Compound	Symmetry	Method	Absorption threshold for vertical transitions at α = 1 μm⁻¹ [eV]	Calculated absorption edge offset above E_g [eV]	Absorption threshold for vertical transitions at α = 10 μm⁻¹ [eV]	α at 589 nm (direct transitions only) [per μm]	Ideal PCE at 0.5 μm absorber thickness (direct transitions only) [%]
orthorhombic NaH2PO4·2H2O	P212121	r²SCAN shifted to the HSE06 gap	7.90	0.66	8.97	0.00	0.0